With optB88-vdW//r2SCAN+rVV10, we obtain for the reaction Si-H* + Ru(PhEt)(Et-chd) → Si-Ru(PhEt)(Et-chd·H)* (Ru(PhEt)(Et-chd) = (1-ethyl-1,4-cyclohexadiene)(ethylbenzene)ruthenium) on Si(100)-(2×1), with one H on each dimer atom (1.18 nm² cell) (remark: r2SCAN+rVV10 missed its lab check on barriers; a lower path may exist; crowded by its periodic images) a barrier height measured from the adsorbed state of 1.34 eV and an apparent activation energy relative to the separated reactants of 0.48 eV. With ωB97M-V//r2SCAN+rVV10, we obtain for the reaction O-H* + SiMe3(NEt2) → O-SiMe3* + HNEt2 (first ligand exchange) on amorphous SiO2 with 4.1 OH/nm² (surface cell area 1.45 nm²) (remark: r2SCAN+rVV10 missed its lab check on barriers; a higher saddle may lie on the way; one patch of a glass that a learned potential made; the reference surface relaxed to a lower form; the saddle covers only a later part of the step) an activation energy from the start of the reaction path of 0.54 eV, a TS energy vs. separated reactants of -0.68 eV, a reverse reaction barrier relative to the adsorbed product state of 0.93 eV and an overall barrier height, largest energy difference between any state and a later, higher one, counting desorption of 0.62 eV.